Ir7PtBi6Sb3S7 (R3) by DFT-HSE06 → calculated E_g 0.66 eV